MACE-MPA-0 (machine-learned potential) gives MgSnN2 (space group R-3m) a formation energy per atom of 0.37 eV/atom.